Calculated properties

surface reaction SiClI2(a) → SiClI(a) + I(a) on the Si termination of HfSi(210) (unit cell axes b < c < a) / RPBE//rev-vdW-DF2 (remark: not checked against measurements) / reaction energy relative to isolated adsorbed species, without coadsorbate interactions -0.22 eV
wurtzite aluminium nitride (space group P63mc), Sn_Al defect, charge 0, spin 1/2, about Cs symmetry, nucleus: N with 3 Al at 1.85 to 1.88 Å and 1 Sn at 2.16 Å, 2.16 Å from the atom with the most spin, mean of 3 alike / HSE06 (remark: this charge is never the stable one) / ¹⁴N isotropic hyperfine coupling constant 70.2 MHz / ¹⁴N anisotropic hyperfine constant b (A∥ = a + 2b) 7.39 MHz / ¹⁴N NQCC 1.07 MHz / EFG asymmetry parameter η 0.19 / net unpaired spin inside the atomic Voronoi polyhedron 0.155 electrons / site-projected net spin of s character (PAW sphere) 0.023 electrons
amorphous In-Ga-Zn-O (In:Ga:Zn = 2:3:1), O atom (bonded to 3 Ga at 1.85 to 1.94 Å), quenched structure 8, no defects / r2SCAN (remark: such values missed their lab check; a learned potential made the glass) / ¹⁷O quadrupole coupling C_Q (eQV_zz/h) 4.07 MHz / EFG asymmetry parameter η 0.72
rock salt Zn0.67Mg0.33O with S on 4.17% of the anion sites, stress-free, one quasi-random Zn32Mg16O46S2 cell / r2SCAN (remark: the same calculation in r2SCAN+rVV10 missed its lab check) / energy relative to the wurtzite phase 111.9 meV per formula unit
(110) slab in vacuum with 4 cation layers cleaved from bulk α-PbO2-type TiO2 (space group Pbcn), H2O adsorbed on both surfaces at 3 per 35 Å² each, indexed to lattice parameters 4.5, 5.5 and 4.9 Å / r2SCAN+rVV10 (remark: not checked against measurements; some molecules are loosely bound and turn easily; sensitive to the arrangement of H) / mean Bader charge of H2O bound to no cations (at the face with the higher vacuum level) 0.01 e
polar orthorhombic HfO2(001) thin film (space group Pca2_1) with silicon-terminated WSi2(001) top and bottom electrodes shorted together, 8 cation planes thick, tetragonal WSi2 strained to fit the film, abrupt single-domain model, polarization counted from cubic fluorite, polarized from bottom to top, with one O moved from the film's outermost layer into the electrode at the bottom interface, one per 52 Å², neutral cell, planes counted from the interface that the polarization points away from / r2SCAN+rVV10 (remark: not checked against measurements) / LDOS at E_F (cation plane 1) 0.047 per eV per cation / LDOS at E_F (cation plane 2) 0.0014 per eV per cation / LDOS at E_F (cation plane 3) 9.4e-05 per eV per cation / LDOS at E_F (cation plane 4) 9.3e-06 per eV per cation / LDOS at E_F (cation plane 5) 2.5e-05 per eV per cation / LDOS at E_F (cation plane 6) 0.00032 per eV per cation
Si_i near the SiO2/Si3N4 interface, 2.4 Å from interface 1 inside amorphous Si3N4, coordinated by 2 N + 1 O + 1 Si in the +2 charge state and by 2 N + 1 Si in the -2 state / TASK (remark: one site in one model; includes a wider rearrangement of the stack; the defect moves or rebonds away from this site; the same calculation in HSE06 missed its lab check) / effective correlation energy U_eff at charge state +1 0.84 eV
Si-rich a-SiN:H with 13 at.% H (Si52N56H16 model), one Ar atom, at the minimum-energy site of one simulation cell, centre 2.11 Å from the closest atom of the guest-free glass, closest contact Ar···H = 2.38 Å / r2SCAN on r2SCAN+rVV10 geometries (remark: not checked against measurements; the glass is a bond-switching model) / solution energy E_sol (gas-phase reference, negative = bound) 0.58 eV
thermal ALD of W on W(110) from WO2Cl2, then CH3CH2I, then H2, doses: 10 Pa for 2 s then 100 Pa for 10 s then 100 Pa for 10 s, with 5 s purges / a mean-field microkinetic model on r2SCAN+rVV10//rev-vdW-DF2 (worse than guessing on published processes) (remark: this model missed its lab check; saturation is unsure, as dense layers rebuild the surface; no growth of W; that may be false, as this functional puts deposition too far uphill) / net W loading per cycle at T = 200 °C 0.00 atoms/nm² / net W loading per cycle at T = 400 °C 0.00 atoms/nm²
unsupported (0001) nanosheet of 7 cation layers taken from the wurtzite polymorph of ZnO (P6_3mc), 2×2 cell, with 2 × (OH⁻ added on the positive face and H⁺ added on the negative face), doped with 2 N for O and 1 O vacancy per 36 Å² cell, dopants in the outermost cation layer at the polarization's negative face / LDA on r2SCAN+rVV10 geometries (remark: not checked against measurements; sensitive to the arrangement of H) / E_vac offset change vs. undoped film (P+ face minus P− face) -0.36 eV
amorphous In-Ga-Zn-O (In:Ga:Zn = 1:1:2), Ga atom (bonded to 4 O; to 5 O without the defect; 3.23 Å from the defect) at interstitial H (charge +1; as a hydroxyl; nearest metals Ga at 2.5 Å, Zn at 2.6 Å, Ga at 2.7 Å, In at 2.7 Å and In at 2.8 Å) / LAK on r2SCAN geometries (remark: such values missed their lab check; a learned potential made the glass; includes a lasting rearrangement of the glass) / nuclear quadrupole coupling constant C_Q of ⁷¹Ga -21.0 MHz
CdMg3Te4 (space group P-43m), Si_i defect, ordered structure, atoms exchanged with the bulk elements / r2SCAN+rVV10 with HSE06 band edges (remark: a lower state may be missing; not checked against measurements) / defect formation energy E^f for a mid-gap Fermi level 3.27 eV / defect charge state q (E_F at midgap) 1 e
amorphous In-Ga-O with In:Ga = 2:1, O atom (bonded to 1 In and 3 Ga; 3.35 Å from the defect) at interstitial H (charge -1; as H on metal; nearest metals In at 1.7 Å, In at 2.7 Å, In at 2.9 Å, In at 3.3 Å and In at 3.4 Å) / HSE06 on r2SCAN geometries (remark: such values missed their lab check; a learned potential made the glass; usually not the lowest form at this charge; includes a lasting rearrangement of the glass) / ¹⁷O quadrupole coupling C_Q (eQV_zz/h) 3.20 MHz
amorphous In-Ga-Zn oxide (In:Ga:Zn = 3:2:1), O atom (bonded to 1 In and 2 Ga at 1.84 to 2.11 Å), defect-free, quenched sample 3 / HSE06 on r2SCAN geometries (remark: such values missed their lab check; a learned potential made the glass) / ¹⁷O quadrupole coupling C_Q (eQV_zz/h) 5.10 MHz
diffusion of the interstitial C along the (114)[1-10] symmetric tilt grain boundary in C11b WSi2 / r2SCAN (remark: not checked against measurements) / migration barrier along [1-10] 1.72 eV / migration barrier along [22-1] 1.72 eV / minimum migration barrier over directions, relative to the bulk value 0.84 eV / migration barrier in the easiest direction minus the bulk's, plus the segregation energy -2.10 eV
clean Ir(111), band of the antisymmetric deformation of CH3 bonded to Ga (mixed with the antisymmetric deformation of CH3 bonded to Ir; 4 modes per cell) at the reacting site after the step GaMe3 → GaMe2* + Me*, cell area 1.0 nm² / PBEsol (remark: such values missed their lab check in r2SCAN+rVV10; the product may have lower forms) / ω_harm (intensity-weighted mean) 1349 cm⁻¹
amorphous Ga-Zn-O with Ga:Zn = 1:1, Ga atom (neighbours O at 1.83, 1.85, 1.86 and 1.88 Å; nearest metal Ga at 3.02 Å; 4.72 Å from the defect) at an O vacancy holding one H (charge 0; as H on metal; the missing O was bonded to 2 Ga and 2 Zn; nearest metals Zn at 1.8 Å, Ga at 2.1 Å, Zn at 2.6 Å, Ga at 2.8 Å and Zn at 3.1 Å) / LAK on r2SCAN geometries (remark: a learned potential made the glass; it may ionize in a larger cell; this form is never the stable one in HSE06) / spin-up minus spin-down s-electron count in the atomic PAW sphere 0.004 electrons / on-site p spin magnetisation within the PAW radius -0.001 electrons / l = 2 spin population in the atom's PAW augmentation sphere 0.000 electrons
H interstitial in amorphous In-Sn-Zn-O (In:Sn:Zn = 4:1:1), structure 1, 150 atoms per cell / HSE06 + transition-state theory with r2SCAN prefactors (remark: a learned potential made the glass; the activation energy is too high, to judge by measurements on In-Ga-Zn oxides) / lg(D / cm² s⁻¹) at 100 °C for q = +1 -16.1 / lg(D / cm² s⁻¹) at 200 °C for q = +1 -12.9 / lg(D / cm² s⁻¹) at 300 °C for q = +1 -10.9 / lg(D / cm² s⁻¹) at 400 °C for q = +1 -9.5
adsorbate-free β-Si3N4(0001) surface, band of the C-H stretch of CH3 bonded to N (the higher in wavenumber of 2 such; one mode per cell) at the reacting site after the step SiMe3(NMe2) → SiMe3* + NMe2*, cell area 1.5 nm² / PBEsol (remark: not checked against measurements; the product may have lower forms; rough, from few k-points) / per-cell infrared absorption intensity summed over x and y in the surface plane 12 km/mol
gaseous GeMeF, name: fluoro(methyl)germanium / binary-encounter-Bethe (BEB) theory on G0W0 levels//ωB97X-D3(BJ) (remark: not checked against measurements) / Maxwellian electron-impact ionization rate coefficient at T_e = 2 eV 2.2e-16 m³/s / Maxwellian electron-impact ionization rate coefficient at T_e = 3 eV 1.7e-15 m³/s / Maxwellian electron-impact ionization rate coefficient at T_e = 5 eV 1e-14 m³/s / Maxwellian electron-impact ionization rate coefficient at T_e = 10 eV 5.3e-14 m³/s
Pt_ad on free-standing monolayer PdSe2 (pentagonal) / dielectric-dependent range-separated hybrid r2SCAN / lowest-energy charge state for a mid-gap Fermi level 0.00 e / largest stable q (signed) 1 e / stable charge state, min. -1 e
V_As near the Al2O3/As-terminated GaAs(001) interface, 6.5 Å into the GaAs from interface 1, the upper As-terminated (001) face of GaAs against Al2O3, at a site bonded to 4 Ga / TASK (remark: one site in one model; shallow levels aren't counted; the defect moves or rebonds away from this site) / charge state with minimum formation energy at the GaAs VBM 1 e / thermodynamically stable charge state at E_F = E_CBM in GaAs -3 e
a single P adatom on Al(110) / r2SCAN+rVV10 / shortest distance to an Al atom at the most stable adsorption site 2.45 Å / vertical distance above the outermost atom of the clean surface, at the minimum-energy site 0.99 Å / Bader charge at the lowest-energy site -2.19 e / absolute Hirshfeld spin moment of the adatom at its most stable site 0.00 μB
dinickel silicide (space group Pnma), Co2Si structure with b < a < c, under uniaxial tensile stress in the [100] direction / r2SCAN / lowest normal-mode frequency of a small supercell at tensile strain ε = 6.2% (centre-of-mass translations omitted, negative for an unstable mode) 2.46 THz
amorphous In-Ga-Zn oxide (In:Ga:Zn = 2:1:3), O atom (bonded to 2 In and 1 Zn; 2.92 Å from the defect) at interstitial H (charge -1; as a hydroxyl; nearest metals Zn at 2.6 Å, Zn at 2.6 Å, In at 2.6 Å, In at 2.8 Å and In at 2.8 Å) / r2SCAN (remark: such values missed their lab check; a learned potential made the glass; it may ionize in a larger cell; metals trap two of the electrons, and in HSE06 such forms are almost never as stable as charge +1; includes a lasting rearrangement of the glass) / ¹⁷O quadrupole coupling C_Q (eQV_zz/h) 5.03 MHz / EFG asymmetry parameter η 0.29
otherwise H-terminated InN(0001), reaction NH2* + H* → NH3(g) (recombinative desorption) at two neighbouring top atoms (In-NH2 and In-H), θ_H = 0.75 ML, cell area 1.30 nm² / transition-state theory on r2SCAN+rVV10 (remark: this method missed its lab check on barriers; the surface rearranged as it relaxed) / base-10 logarithm of the barrier-crossing rate constant in s⁻¹ at 400 °C 4.2 / base-10 logarithm of the barrier-crossing rate constant in s⁻¹ at 550 °C 6.0 / base-10 logarithm of the barrier-crossing rate constant in s⁻¹ at 700 °C 7.2
substitutional H on an O site in amorphous indium aluminum oxide (In/Al = 2/1), in the -1 charge state, where hydrogen bonds to aluminum at 1.98 Å and indium at 2.12 and 2.15 Å and sits 2.46 Å from the nearest oxygen / r2SCAN (remark: a learned potential made the glass; this method's wavenumbers just missed their lab check) / highest harmonic vibrational frequency of H 1115 cm⁻¹ / Bader charge of the hydrogen atom -0.63 e
C_O near the a-SiO2/a-InGaZnO4 interface, 2.5 angstroms inside the InGaZnO4 (amorphous) from interface 2 / HISS (remark: one site in one model; a metastable level in HSE06; includes a wider rearrangement of the stack; an unsure charge correction; its depth differs with its charge; the same calculation in HSE06 missed its lab check) / +3/+2 trap level above the valence band edge of amorphous InGaZnO4 2.22 eV
clean (100) surface of MgO, Zr atom (bonded to 4 N, and to O of the surface) of intact adsorbed Zr(NMe2)4, areal coverage of 0.71 per square nanometer / r2SCAN on r2SCAN+rVV10 geometries / initial-state Bader charge of Zr (no core hole) 2.38 e / final-state Bader charge of Zr, including the core-hole charge 2.28 e / core-hole-induced increase in the adsorbate's Bader electron count (overestimates CT) 0.21
single Zr atom adsorbed on the pristine β-Mo2N(001) surface / rev-vdW-DF2 (remark: the same calculation in r2SCAN+rVV10 missed its lab check on metal adatoms) / energy change on adsorbing an isolated atom on the surface (negative if bound) -5.796 eV
the reaction Ru(Me-amd)2(CO)2* → Ru(Me-amd)2(CO)* + CO* on Ru(0001) precovered with 15.7 Zn per nm², 1.59 nm² cell, Me-amd: N,N'-dimethylacetamidinate / harmonic transition-state theory on RPBE//rev-vdW-DF2 (remark: may be too fast, as any rise to the separated fragments isn't counted; the reactant is unbound in this method, so this means little) / log10 of the forward rate constant in s⁻¹ at 200 °C -18.0 / log10 of the forward rate constant in s⁻¹ at 300 °C -13.1 / log10 of the forward rate constant in s⁻¹ at 400 °C -9.7
monoclinic hafnium(IV) oxide, Nb_Hf–Sc_Hf complex, charge -1, spin 1/2, about C1 symmetry, nucleus: Hf with 7 O at 2.05 to 2.26 Å, 3.29 Å from the atom with the most spin / DD-PBE0 on HSE06 geometries / net unpaired spin inside the atomic Voronoi polyhedron 0.000 electrons